Compound & Space group & Functional & Average interband dielectric loss factor ε″ over the 800–2500 nm band \\
\hline
Sr2Cu3SnGe4 & P-4m2 & DFT (r2SCAN) & 23 \\